First-principles data

- Si3 W5 (space group I4/mcm), W5Si3-type structure, in shear on (010) along [001], other stresses relaxed: r2SCAN meta-GGA distance between the W-Si neighbours that the load stretches most (at 0% shear strain) 2.823 Å, distance between the W-Si neighbours that the load stretches most (at 1.4% shear strain) 2.844 Å, distance between the W-Si neighbours that the load stretches most (at 3.5% shear strain) 2.876 Å, distance between the W-Si neighbours that the load stretches most (at 7% shear strain) 2.930 Å, distance between the W-Si neighbours that the load stretches most (at 10.5% shear strain) 2.986 Å, distance between the W-Si neighbours that the load stretches most (at 14% shear strain) 3.048 Å